With r²SCAN+rVV10 on r²SCAN geometries, we obtain for an interstitial sodium impurity in amorphous hydrogenated silicon-rich nitride (SiN:H, 13% H) (mean over cells' lowest sites) (remark: not checked against measurements; the glass is a bond-switching model; charge or spin leaves the guest in some cells) a (+1/0) level relative to the valence band maximum of 1.85 eV.
With G0W0 from r²SCAN + r²SCAN relaxation energies, we obtain for Au_Zr in ordered Hf₀.₅Zr₀.₅O₂ (P2₁) (an ordered alloy) (remark: spin-orbit coupling matters here, and is left out; less sure for a partly filled d or f shell; the host's gap may be too narrow; not converged with the cell's size; not checked against measurements) a (+1/0) level relative to the valence band maximum of 1.25 eV, a (0/−1) level relative to the valence band maximum of 1.37 eV, a (−1/−2) level relative to the valence band maximum of 2.85 eV and a (−2/−3) level relative to the valence band maximum of 3.29 eV.
With r²SCAN with HSE06 band edges + a hydrogenic model with r²SCAN's band mass, we obtain for interstitial Cu in alpha-Ga2O3 (R-3c) (remark: a lower state may be missing; less sure for a partly filled d or f shell; the host's gap may be too narrow) a (+1/0) level relative to the valence band maximum of 4.62 eV and a (+1/0) level's depth below the conduction band minimum of 0.02 eV.
With DFT-HSE06, we obtain for Sb_Mg in sellaite (MgF₂) (remark: the host's gap may be too narrow) a (−2/−3) level relative to the valence band maximum of 8.87 eV and a (−2/−3) level's depth below the conduction band minimum of 0.60 eV.
With r²SCAN+rVV10, we obtain for V_Hf in free-standing monolayer 1T-HfSe₂ (remark: one charge is never the lowest in HSE06 (negative U); such values missed their lab check) a (0/−1) level relative to the valence band maximum of 0.74 eV, a (0/−1) level's depth below the conduction band minimum of 0.21 eV, a vacuum-referenced (0/-1) charge transition level of -5.16 eV, a (−1/−2) level relative to the valence band maximum of 0.65 eV, a (−1/−2) level's depth below the conduction band minimum of 0.30 eV and a vacuum-referenced (-1/-2) charge transition level of -5.25 eV.
With DFT-HSE06, we obtain for O interstitial in 2:1:1 (In:Ga:Zn) amorphous In-Ga-Zn oxide (at a site where it rests at charge 0 as a peroxide ion, with O bonded to In at 2.25 Å, In at 2.34 Å, and O bonded to In at 2.23 Å, In at 2.29 Å, In at 2.30 Å) (remark: a learned potential made the glass; not checked against measurements, and a related check on crystals missed; one site in one model) a (0/−2) level relative to the valence band maximum of 1.42 eV.
With DFT-HSE06, we obtain for W_In in ZnInGaO₄ (R3m) (remark: spin-orbit coupling matters here, and is left out; less sure for a partly filled d or f shell; the host's gap may be too narrow) a (+3/+2) level relative to the valence band maximum of 1.91 eV, a (+3/+2) level's depth below the conduction band minimum of 1.12 eV, a (+2/+1) level relative to the valence band maximum of 2.67 eV and a (+2/+1) level's depth below the conduction band minimum of 0.37 eV.
Calculations on Ruᵢ in cubic Y₂O₃ (Ia3̄) with r²SCAN with HSE06 band edges (remark: a lower state may be missing; less sure for a partly filled d or f shell; the host's gap may be too narrow) yield a (+2/+1) level relative to the valence band maximum of 3.60 eV, a (+2/+1) level's depth below the conduction band minimum of 2.05 eV, a (+1/0) level relative to the valence band maximum of 4.12 eV, a (+1/0) level's depth below the conduction band minimum of 1.54 eV, a (0/−2) level relative to the valence band maximum of 4.75 eV and a (0/−2) level's depth below the conduction band minimum of 0.91 eV.
Calculations on interstitial Ag in rutile TiO2 (P42/mnm) with DFT-HSE06 (remark: a lower state may be missing; less sure for a partly filled d or f shell; a charge may not be stable; the host's gap is unsure; the guest may have taken a host atom's site; this method missed its lab check) yield a (+3/+2) level relative to the valence band maximum of 1.33 eV, a (+3/+2) level's depth below the conduction band minimum of 2.08 eV, a (+2/+1) level relative to the valence band maximum of 1.43 eV and a (+2/+1) level's depth below the conduction band minimum of 1.98 eV.
Calculations on interstitial Ag in 2H-WS2 (P63/mmc) with r²SCAN+rVV10 with HSE06 band edges (remark: a lower state may be missing; less sure for a partly filled d or f shell; may be too deep; only probably shallow) yield a (+1/0) level relative to the valence band maximum of 1.49 eV and a (+1/0) level's depth below the conduction band minimum of 0.09 eV.
With DD-r²SCAN, we obtain for W on Ge's site in rutile GeO2 (P42/mnm) (in its lowest form at each charge) (remark: not checked against measurements) a (+2/+1) level relative to the valence band maximum of 1.95 eV, a ∂(ε(+2/+1) − E_VBM)/∂P of -7 meV/GPa and a pressure coefficient of the (+2/+1) transition level relative to the conduction band, as depth below the CBM of 59 meV/GPa.
With r²SCAN+rVV10 with HSE06 band edges + a hydrogenic model with r²SCAN's band mass, we obtain for B_Te in alpha-GeTe (remark: spin-orbit coupling matters here, and is left out; this method missed its lab check) a (0/−1) level relative to the valence band maximum of 0.00 eV, a (0/−1) level's depth below the conduction band minimum of 0.72 eV, a (−1/−2) level relative to the valence band maximum of 0.00 eV, a (−1/−2) level's depth below the conduction band minimum of 0.72 eV, a (−2/−3) level relative to the valence band maximum of 0.01 eV and a (−2/−3) level's depth below the conduction band minimum of 0.71 eV.
Calculations on Y_Mo in 3R-MoS₂ (R3m) with DD-RSH-CAM (remark: the carriers may be the host's own; this method missed its lab check) yield a (−1/−2) level relative to the valence band maximum of 0.68 eV and a (−1/−2) level's depth below the conduction band minimum of 0.70 eV.
Calculations on Re_Ti in free-standing monolayer TiS₃ with DFT-HSE06 (remark: depends on the cell's size; such values missed their lab check) yield a (0/−1) level relative to the valence band maximum of 1.28 eV, a (0/−1) level's depth below the conduction band minimum of -0.19 eV and a vacuum-referenced (0/-1) charge transition level of -4.49 eV.
Calculations on F_Se in free-standing monolayer penta-PdSe₂ with dielectric-dependent range-separated hybrid r²SCAN (remark: such values missed their lab check) yield a (0/−1) level relative to the valence band maximum of 2.00 eV, a (0/−1) level's depth below the conduction band minimum of 0.80 eV and a vacuum-referenced (0/-1) charge transition level of -4.29 eV.
With DFT-HSE06, we obtain for Coᵢ in bromellite (BeO) (remark: a lower state may be missing; less sure for a partly filled d or f shell; a charge may not be stable; the host's gap may be too narrow; this method missed its lab check) a (−1/−2) level relative to the valence band maximum of 8.62 eV, a (−1/−2) level's depth below the conduction band minimum of 0.94 eV, a (−2/−3) level relative to the valence band maximum of 8.85 eV and a (−2/−3) level's depth below the conduction band minimum of 0.72 eV.
Calculations on WSe₂ (2H, freestanding monolayer, 2% biaxial compression) with Se in place of one W atom with DFT-HSE06 (remark: an unsure charge correction; such values missed their lab check) yield a (−1/−2) level relative to the valence band maximum of 2.34 eV, a (−1/−2) level's depth below the conduction band minimum of -0.19 eV and a vacuum-referenced (-1/-2) charge transition level of -3.06 eV.
With DFT-HSE06, we obtain for Mo_Y in trigonal YOF (remark: less sure for a partly filled d or f shell; the host's gap may be too narrow) a (0/−1) level relative to the valence band maximum of 4.83 eV, a (0/−1) level's depth below the conduction band minimum of 1.80 eV, a (−1/−2) level relative to the valence band maximum of 5.47 eV and a (−1/−2) level's depth below the conduction band minimum of 1.16 eV.
Measurements on SiC (4H, P63mc) find a defect level above the valence band of 0.628 eV (single crystal, for B, acceptor) and a defect level above the valence band of 0.3 eV (for B, acceptor). Calculations on B_C in 4H-SiC (on the 2a site with 4 Si neighbours at a mean 1.89 Å) with DD-RSH-CAM (remark: a charge may not be stable; this method missed its lab check) yield a (+1/0) level relative to the valence band maximum of 0.30 eV, a (+1/0) level's depth below the conduction band minimum of 3.03 eV, a (0/−1) level relative to the valence band maximum of 0.76 eV and a (0/−1) level's depth below the conduction band minimum of 2.58 eV.
Calculations on Er_Si in beta-Si₃N₄ with G0W0 from r²SCAN + r²SCAN relaxation energies (remark: the host's gap may be too narrow; not converged with the cell's size; not checked against measurements; 4f levels left out) yield a (0/−1) level relative to the valence band maximum of 0.66 eV.
With DFT-HSE06, we obtain for Oᵢ in GaN (in its lowest form at each charge) (remark: the same atoms are lower as another defect; not checked against measurements) a (+1/0) level relative to the valence band maximum of 1.15 eV, a ∂(ε(+1/0) − E_VBM)/∂P of -12 meV/GPa and a pressure coefficient of the (+1/0) transition level relative to the conduction band, as depth below the CBM of 50 meV/GPa.
Calculations on Hf_Mo in alpha-MoTe₂ with DFT-HSE06 (remark: spin-orbit coupling matters here, and is left out; less sure for a partly filled d or f shell) yield a (0/−1) level relative to the valence band maximum of 0.33 eV, a (0/−1) level's depth below the conduction band minimum of 0.88 eV, a (−1/−2) level relative to the valence band maximum of 0.68 eV and a (−1/−2) level's depth below the conduction band minimum of 0.53 eV.
Calculations on the C_O–Liᵢ complex in monoclinic HfO₂ (P2₁/c) (in its lowest form at each charge) with DFT-r2SCAN (remark: not checked against measurements) yield a (+1/0) level relative to the valence band maximum of 1.70 eV, a ∂(ε(+1/0) − E_VBM)/∂P of -13 meV/GPa and a pressure coefficient of the (+1/0) transition level relative to the conduction band, as depth below the CBM of 19 meV/GPa.
With DD-RSH-CAM, we obtain for Gd_Si in ordered Ge₀.₂₅Si₀.₇₅ (P4̄m2) (an ordered alloy, on the 2g site with 2 Si + 2 Ge neighbours at a mean 2.38 Å) (remark: a charge may not be stable; this method missed its lab check; 4f levels left out) a (+1/0) level relative to the valence band maximum of 0.21 eV, a (+1/0) level's depth below the conduction band minimum of 0.69 eV, a (0/−1) level relative to the valence band maximum of 0.41 eV and a (0/−1) level's depth below the conduction band minimum of 0.49 eV.